HSE gives tetragonal HfS₈Si₂Ti (#119) (remark: doubtful: it includes the strain energy of another functional's geometry) an alloy formation enthalpy from the I41/amd parent compounds HfSiS₄ and TiSiS₄ of 6.679 meV per atom.